Computed values

[r²SCAN+rVV10] Be2GeSiAs4 (Pc): formation enthalpy = -0.26 eV per atom
[HSEsol] Mg3Hg4Cd8SnS16 (Pm): formation enthalpy = -0.73 eV per atom
[r²SCAN+rVV10] Na17Li3H2(CH3)2(CN2)8 (P1): formation enthalpy = -0.49 eV per atom
[r2SCAN] Ba6PbCo2W3O18 (P-3m1): formation enthalpy = -2.58 eV per atom
[r2SCAN] TiCoGa5 (P4/mbm): formation enthalpy = -0.18 eV per atom
[r2SCAN] Ru3Zn (P21/m): formation enthalpy = 0.01 eV per atom
[HSE06] BeSiAs2 (P-4m2): formation enthalpy = -0.29 eV per atom
[r2SCAN] Zr5Ge3O16 (C2): formation enthalpy = -3.02 eV per atom
[r²SCAN+rVV10] InGa3Sb2As2 (P21): formation enthalpy = -0.28 eV per atom
[r²SCAN+U] Ca3MnFe12Ti16O48 (Fmm2): formation enthalpy = -2.73 eV per atom
[r²SCAN+U] Mg2MoO4 (Fd-3m): formation enthalpy = -2.51 eV per atom
[HSE06+D3] (NH4)7Cu(NH3)(IO4)8 (P1): formation enthalpy = -0.36 eV per atom
[r²SCAN+rVV10] V14Mo14O76Te (R3): formation enthalpy = -2.15 eV per atom
[r2SCAN] Hf4Zr8C8S5 (Pm): formation enthalpy = -1.36 eV per atom
[r²SCAN+rVV10] orthorhombic PdSe2: formation enthalpy = -0.31 eV per atom
[r²SCAN+rVV10] Cs3Pd4PbSn (Cm): formation enthalpy = -0.27 eV per atom
[r²SCAN+rVV10] Ba2SrTeO6 (R-3): formation enthalpy = -2.65 eV per atom
[r²SCAN+rVV10] Cs10Mg7Zn3As10 (C222): formation enthalpy = -0.76 eV per atom
[r²SCAN+rVV10] Sr5Bi2Te2 (Cmcm): formation enthalpy = -1.46 eV per atom
[r2SCAN] Ta6Al7 (R-3m): formation enthalpy = -0.31 eV per atom
[r2SCAN] Pd5Pt3SiAs15 (R3): formation enthalpy = -0.42 eV per atom
[PBEsol] Rh2Au2Hg2Cd3 (Cmmm): formation enthalpy = -0.07 eV per atom
[r2SCAN] Al3NbO4(PO4)2 (P31): formation enthalpy = -2.90 eV per atom
[r2SCAN] Na3Ba2Th3F18 (Im-3m): formation enthalpy = -4.04 eV per atom